| Formula | Symmetry | Case | Method | Remark | Result | experimental value |
|---|---|---|---|---|---|---|
| Ru2Ge3 | Pbcn | interstitial H | HSE06 | - | transition level ε(+/0) measured from the VBM 0.87 eV; transition level ε(+/0) measured down from the CBM 0.00 eV | - |
| PtS2 | R-3m, no. 166 | Br at the S position | r²SCAN+rVV10 with HSE06 band edges | - | number of unpaired spins in charge state +1 0.00; number of unpaired spins in charge state 0 1 | - |
| ZnIrF6 (0001) surface | R-3, no. 148 | terminated by 3 F, with Ir beneath, from the bulk band edges | HSE06 | - | CBM depth below vacuum 7.49 eV | - |
| TlGaTe2 | I4/mcm | (101) surface, ending in Te over TlGa | r²SCAN+rVV10 | - | perpendicular relaxation of the outermost tellurium atoms away from the slab's central plane 0.20 angstrom | - |
| Nb9O21(PO4) | I-4, no. 82 | O vacancy, at (0.18, 0.78, 0.02), Wyckoff 8g, synthesis conditions most conducive to this defect | r²SCAN with HSE06 band edges | further charges may be stable; By its imaginary polar vibration the perfect crystal would distort at 0 K, and these numbers are for the undistorted form | defect formation energy at the valence band maximum (q = +2) -5.56 eV; defect formation energy at the valence band maximum (q = +1) -1.88 eV; defect formation energy at the valence band maximum (q = 0) 1.81 eV | - |
| Th3P4-type Ce3S4 | - | - | r2SCAN | - | formation energy from the elements -2.40 eV/atom | formation enthalpy -1652.7 kJ/mol (cubic, 298 K) |
| Pt2ZrAl (10-11) surface | P6_3/mmc, no. 194 | terminated by half a layer of Al, with Zr beneath | r2SCAN | - | perpendicular relaxation of the outermost aluminum atoms away from the slab's central plane -0.17 angstrom | - |
| TiSn2Se6 | C2/m | - | r²SCAN+rVV10 | - | formation energy relative to the convex hull 53 meV/atom; cohesive energy (E_coh) 3.79 eV/atom; volumetric mass density 5.50 g cm⁻³; formation energy with SOC -0.674 eV/atom | - |
| cubic ZrOS | - | neutral Zr vacancy, Zr-rich | r2SCAN | - | change in total magnetization 0.0 Bohr magnetons | - |
| CsTeSe3 | P2_1/c, no. 14 | F at the Se position, Wyckoff 4e, fractional coordinates (0.12, 0.6, 0.47), defect formation energy minimized over allowed chemical potentials | r²SCAN+rVV10 with HSE06 band edges | further charges may be stable | defect formation energy at the valence band maximum (q = +1) 1.19 eV; defect formation energy at the valence band maximum (q = 0) 1.04 eV; defect formation energy at the valence band maximum (q = -1) 1.59 eV | - |
| Gd3AlO6 | Cmc2_1, no. 36 | - | r2SCAN | - | cell volume per atom 13.6 Å^3/atom | - |
| PbAs2O6 | P-31m, no. 162 | Mo at the As position, at the allowed chemical potentials that minimize its formation energy | r²SCAN with HSE06 band edges | - | defect formation enthalpy with the Fermi energy at midgap 1.18 eV | - |
| double perovskite Ba2YSbO6 | Fm-3m | (110) surface, ending in 2 O over Ba2YSbO2, from the bulk band edges | HSE06 | - | VBM depth below vacuum 6.73 eV | - |
| β-Si3N4 | - | pair made of a Si vacancy and the O interstitial | HSE06 | v_Si–O_i(-1) can rearrange into a lower defect; v_Si–O_i can rearrange into a lower defect | defect magnetic moment μ in the q = -1 state 1 Bohr magnetons | - |
| 2H-BaNiO3 | P6_3/mmc, no. 194 | O interstitial, at the allowed chemical potentials that minimize its formation energy | r²SCAN with HSE06 band edges | further charges may be stable | defect formation enthalpy with the Fermi energy at midgap 2.49 eV | - |
| CuAsO3 (0001) surface | R-3, no. 148 | terminated by half a layer of As, with 3 O beneath | r2SCAN | - | work function Φ 5.16 eV | - |